formula	symmetry	system	method	remark	result
Be5Te4S	Cc	-	PBEsol, with HSE06's band energies	-	acoustic-phonon share of the inverse hole mobility 1/μ$_h$ (nearest 5%) 10 %; momentum relaxation time τ$_m$ for holes 150 fs; hole mobility along the highest-mobility axis (full matrix elements) 770 cm² V⁻¹ s⁻¹; abs(S) at n$_h$ = 10¹⁸ cm⁻³ (same model) 350 μV/K; valence-band DOS mass m*$_{DOS}$ based on HSE06 band energies 0.48 mₑ; p-type weighted mobility μ$_p$(m$_d$*/m$_0$)^(3/2) 170 cm² V⁻¹ s⁻¹
Cd$_2$In$_6$Sn$_2$AsP$_9$	P2	-	r2SCAN+rVV10	-	cell volume per atom 25.6 Å³ per atom
BiMgAlS4	P4/nnc	-	HSE06, on the structure from r2SCAN, of the electrons alone, at long wavelengths	-	n (HSE06) 2.591; optical birefringence from the HSE06 hybrid functional 0.352
Al$_2$VO$_5$	C2/c	-	DFT-r2SCAN	-	frequency of the lowest Γ-point optical mode 198 cm⁻¹
Ba$_2$LaLuAl$_2$O$_8$	P2$_1$	-	DFT-HSE06	-	calculated band gap 6.13 eV
ZnPdO2	P42/mmc	temperature: 900, bands: hse06, carriers: electrons, doping: 19	AMSET without the carriers' screening of phonons (r2SCAN's bands fitted to HSE06's, with spin-orbit coupling)	-	n-type Seebeck coefficient S (10¹⁹ cm⁻³, 900 K, AMSET) -531 μV/K; peak n-type thermoelectric power factor S²σ at 900 K from AMSET 10.6 μW/(cm K²); (S²σ)_max along the best-performing axis (n-type, T = 900 K, AMSET) 10.9 μW/(cm K²); AMSET n-type PF_best/PF_worst at 900 K and the optimal doping for the best axis 1.1; peak dimensionless figure of merit for electron carriers at 900 K with an assumed phonon thermal conductivity κ$_{ph}$ 0.71
K$_2$HfTe$_2$Cl	P6$_3$/mmc	-	r2SCAN+rVV10	only rough, in a semimetal	second-highest principal plasma energy divided by the highest 1
PtNbO$_2$	P$\bar{6}$m2	-	DFT-r2SCAN	-	bulk resistivity times mean free path, ρ$_{0λ}$ 25.4 10⁻¹⁶ Ω m²; ρ × λ (best axis) 17.0 10⁻¹⁶ Ω m²; spin polarization P of the electric current (P < 0 for minority spin) 0.00 %
Li$_2$Nb$_3$O$_6$(0001) slab	P6$_3$/mcm	-	DFT-PBEsol	-	surface energy 0.57 J/m^2
NiPd3O4	Cmmm	-	r2SCAN+U	-	bulk modulus K 173 GPa
Cs$_2$FeO$_4$	Pnma	-	r2SCAN, calibrated	-	Mössbauer isomer shift (IS) of iron-57 -1.01 mm/s
NaAlTe$_2$	Ibam	-	r2SCAN+rVV10	-	total magnetic moment per atom 0.00 Bohr magnetons per atom